A (100)-oriented surface of lanthanum aluminate (LaAlO₃) (I4/mcm, no. 140) (5.4 Å film) was studied in DFT-PBE, where its E_vac − E_VBM equals 5.65 eV. Within DFT-PBE, a (010)-oriented surface of beta-platinum(II) iodide (17.0 Å film) is found to have an E_vac − E_VBM of 5.44 eV.